| formula | symmetry | theory | result |
|---|---|---|---|
| Cs3NaAg2F9 | P-3m1 | r2SCAN | mean atoms-in-molecules (AIM) charge on Cs 0.92 e; mean atoms-in-molecules (AIM) charge on Na 0.91 e; mean atoms-in-molecules (AIM) charge on Ag 1.39 e; mean atoms-in-molecules (AIM) charge on F -0.72 e |
| C9H4Cl3IO | P-1 | r2SCAN+rVV10 | carbon 2p occupation number per atom 2.6; carbon 2p band centre (filled states only, valence band top at zero) -5.03 eV; hydrogen 1s occupation number per atom 0.6; hydrogen 1s band centre (filled states only, valence band top at zero) -6.08 eV; oxygen 2p occupation number per atom 4.2; oxygen 2p band centre (filled states only, valence band top at zero) -5.04 eV |
| Ti2Mn4Ga3C3 | C2/c | r2SCAN | spontaneous magnetization 0.83 T; spin polarization at the Fermi level 7 % |
| C20H10CoN12 | P-1 | r2SCAN+rVV10 | elastic tensor component C24 -3.2 GPa; elastic tensor component C25 -3.2 GPa; elastic tensor component C26 4.1 GPa; elastic tensor component C34 -1.4 GPa; elastic tensor component C35 -6.0 GPa; elastic tensor component C36 3.8 GPa |